Computed values

## Zr2TiN2 [C2/m], (201) slab
r2SCAN results
work function: 2.79 eV

## CoPd5Si2 [P-4], (110) slab
r2SCAN results
work function: 4.95 eV